Formula  Symmetry  Method  Result
Ru2FeSi  Fm-3m  r2SCAN  absorption of a small sphere in water (400 to 700 nm) 8.3 μm²/μm³; absorption of a small sphere in water (700 to 1350 nm) 4.5 μm²/μm³
Na3PbIn3Br8  R-3m  r²SCAN with spin–orbit coupling  r2SCAN gap with the coupling 2.39 eV